r2SCAN+U predicts that Mo31O48Te (space group R3) has a volumetric mass density of 6.62 g/cm³ and an energy relative to competing phases of 54 meV per atom.